{"compound": "Ag2AlSc", "space_group": "#225", "method": "PBEsol", "elastic constant C44 [GPa]": 59.41, "Poisson's ratio (Hill average)": 0.363}
{"compound": "anti-CdCl2-type dicesium oxide", "system": "pressurized to 1.5 GPa", "method": "LDA", "hole mass (harmonic mean over directions) [m_e]": 1.191}
{"compound": "InN3ScY", "space_group": "#107", "method": "PET-MAD-S 1.6 (machine-learned potential)", "shear modulus (Hill average) [GPa]": 112.1, "Young's modulus (Hill average) [GPa]": 277.4, "elastic constant C11 [GPa]": 343.8, "elastic constant C12 [GPa]": 72.65, "elastic constant C13 [GPa]": 119.4, "elastic constant C33 [GPa]": 273.2}
{"compound": "InAlN2", "space_group": "R-3m", "method": "PBEsol on HSE06 bands + spin-orbit coupling", "electron mobility at 300 K (mean over directions) [cm²/(V s)]": 1083, "electron mobility at 300 K (in the basal plane) [cm²/(V s)]": 1026, "electron mobility at 300 K (along c) [cm²/(V s)]": 1195, "hole mobility at 300 K (mean over directions) [cm²/(V s)]": 73.24, "hole mobility at 300 K (in the basal plane) [cm²/(V s)]": 51.97, "hole mobility at 300 K (along c) [cm²/(V s)]": 115.8}